Task: estimate the r²SCAN+rVV10 result for Mn₆Mo₂W (space group Fmmm) (remark: doubtful: the cell and its end members may not have kept one structure).
Answer: mixing energy relative to Mn₂Mo and Mn₂W in the I4/mmm structure 1.563 meV atom⁻¹